When a neutral O interstitial in BaIr2 [P4332] (24-atom cell, Ir-rich) is calculated with HSE06 (remark: doubtful: it includes the strain energy of another functional's geometry), the formation enthalpy is -1.48 eV.
When the (110) surface plane of Co-Ni-Cu compound Co₆Ni₃Cu [Amm2] (7.6-Å-thick slab) is calculated with HSEsol (remark: doubtful: it includes the strain energy of another functional's geometry), the surface energy per unit area is 2.21 J m-2.
We ran HSE06 on a neutral Y vacancy (next to 7 Pd, 6 Y and 1 Zn) in Y3Pd2Zn [P-3m1] (36-atom cell, from the pure elements) (remark: doubtful: it includes the strain energy of another functional's geometry) and found that its formation enthalpy is 1.10 eV.
When CaInClBr₂ [Cmcm] is calculated with LDA (remark: doubtful), the effective mass of electrons is 0.51 m_0.
When the (100) surface of Pb4SnSe5 [Immm] (4.3 Å film) is calculated with PET-OMat-S (machine-learned potential), the surface energy per unit area is 0.17 J m-2.
We ran optB88-vdW on Ti₂Nb₂Mo₂CoCu [P4̄m2] and found that its theoretical band gap is 0.00 eV.
We ran PBEsol on the Ti-V-Rh compound Ti₃VRh₄ [I4/mmm] and found that its formation energy from the elements is -0.63 eV/atom.
When a neutral palladium vacancy (VPd) (next to 4 Au, 4 In and 6 Pd) in Pd-Au-In compound Pd₅AuIn₄ [P4/mmm] (40-atom cell, chemical potentials of the pure elements) is calculated with r2SCAN, the formation enthalpy is 0.88 eV.
We ran r2SCAN on the (110) surface plane of V-Pt-Zn compound V₂Pt₃Zn [P4/mmm] (7.7-Å-thick slab) (remark: doubtful: it includes the strain energy of another functional's geometry) and found that its surface energy per unit area is 2.46 J m-2.
We ran HSE12 on CdHg₃Se₂Te₂(112̄0) surface [R3m] (4.5-Å-thick slab) and found that its theoretical band gap is 2.34 eV.
When Mn5B2Ge [I4/mcm] is calculated with PBEsol, the DOS near E_F (about ±0.4 eV) is 0.853 states/eV per atom, the spin polarization near the Fermi level is 21.50 % and the maximum local spin moment is 1.580 μ_B.
When WAlO4 [C2/m] is calculated with LDA, the theoretical maximum bandgap in the neighbourhood of the Fermi energy is 1.043 eV and the theoretical energy separation between the highest filled and lowest empty states is 1.043 eV.